Calculated properties

4H-SiC in P63mc, K on Si's site, 4H polytype, quasi-cubic (k) Si site, charge +1, 2 unpaired electrons, no free-carrier scattering, 1e20 defects/cm³; PBEsol (partly with r2SCAN force constants) + T-matrix and Boltzmann transport (remark: the same calculation in r2SCAN missed its lab check on dopants that give free carriers; leaves out scattering by the defect's spin or reorientation; from a small supercell, whose images affect the defect strongly); mean phonon-defect scattering rate from the mass change alone (2 THz): 0.013 ns⁻¹; mean phonon-defect scattering rate from the mass change alone (3 THz): 0.073 ns⁻¹; mean phonon-defect scattering rate from the mass change alone (4 THz): 0.26 ns⁻¹; mean phonon-defect scattering rate from the mass change alone (6 THz): 2.2 ns⁻¹; mean phonon-defect scattering rate from the mass change alone (8 THz): 17 ns⁻¹; mean phonon-defect scattering rate from the mass change alone (12 THz): 16 ns⁻¹